Formula & Space group & Functional & Mean atomic volume [A^3/atom] \\
\hline
HfFeNiSi2 & I-4m2 & PET-OMat-S (machine-learned potential) & 13.5 \\
Pt4 Ti1 & Imma & r2SCAN & 15.4 \\
Hf4 N4 O1 & I4/m & r2SCAN & 12.2 \\
Ag1 B1 S2 & P2$_1$ & PBEsol & 17.8 \\
Au2 Rh1 Zn3 & P4/mmm & PBEsol & 14.7 \\
Ag1 In1 Se1 Te1 & Cc & r2SCAN & 30.9 \\
LaBrI2 & Cmcm & MACE-MPA-0+D3(BJ) (machine-learned potential) & 36.9 \\
Co5BSi2 & I4/mcm & r2SCAN & 9.9 \\